At the EAM (force field) level, Mo₂W₂Ta in I4/mmm, #139 shows a C44 of 123.5 GPa.
At the PBE level, a (100)-oriented CoIrGeSi surface in P2₁, #4 (9.3 Å thick layer) shows a nearest-neighbor distance averaged over all atoms of 2.335 angstrom, a distance between the top and bottom atomic planes of the slab of 8.466 angstrom and a min. internuclear distance of 2.264 angstrom.
According to PBE+D3(BJ), an atomically thin sheet of 2H-SnS₂ (1-layer) has a formation energy of -0.45 eV/atom.
According to vdW-DF2, the point defect N(O) in cubic ZrBaO₃ in Pm3̄m, #221 (N doping level: 16.7%) has a total spin moment per cell of 1 Bohr magnetons and a maximum local spin moment of 0.707 Bohr magnetons.
At the PBEsol level, the point defect O(N) (site 3 of 8) in GeSi₂N₄ in Pm, #6 (1 out of 16) shows a cell length a of 7.748 angstrom, a cell length b of 2.959 angstrom, a lattice constant c of 7.894 angstrom, an average distance from the dopant site to its 3 nearest neighbors of 1.880 angstrom and a change in average atomic volume of 0.421 %.
According to PBE, the (11-20) surface of AlGaMgO4 in R3m (6.3 Å film) has an E_vac − E_CBM of 3.67 eV.
At the MACE-MPA-0 (machine-learned potential) level, AlAu₂Mg in P6₃/mmc, #194 shows a volume per atom of 18.2 Å3/atom.
At the PBEsol level, the point defect Sn(Al) (11-fold site) in Al₃NbTi₂ in P3̄m1, #164 (1 out of 18) shows a cell length a of 4.525 angstrom, a lattice constant c of 5.500 angstrom, an average distance from the dopant site to its 11 nearest neighbors of 2.894 angstrom and a change in average atomic volume of 0.984 %.
According to r2SCAN, a (010)-oriented GeSe₂ surface in Fdd2, #43 (10.1 Å thick layer) has a calculated E_gap of 1.35 eV. Experiment gives bulk GeSe2 (amorphous) an optical gap of 2.1 eV (298 K).
According to PBEsol, a (0001)-oriented Nb₃Te₄ surface in P6₃/m, #176 (9.0 Å thick layer) has a surface energy of 1.02 J/m^2.
At the PBE level, a (110)-oriented slab of K (film thickness ~11 Å) shows a cell length a of 5.241 angstrom, a cell length b of 7.412 angstrom, a nearest-neighbor distance averaged over all atoms of 4.539 angstrom and a thickness between the outermost atoms of 7.454 angstrom.
At the r2SCAN level, Cd₂SeTe in P4/nmm, #129 shows a volume per atom of 25.7 Å3/atom.
At the r2SCAN+rVV10 level, a (001) film of ThSb (about 13 Å thick, with As for the outermost Sb) shows a calculated E_gap of 0.00 eV.
According to HSEsol, the (11-20) surface of Al2CS in R3m (6.9 Å film) has a calculated E_gap of 1.88 eV.
According to PET-OMat-S+D3(BJ) (machine-learned potential), the (010) surface of Lu3Pt2NiBi3 in Imm2 (6.9 Å film) has a surface energy of 1.39 J/m^2.
According to LDA, a (101)-oriented slab of AgO (film thickness ~8 Å) has a work function Φ of 5.85 eV.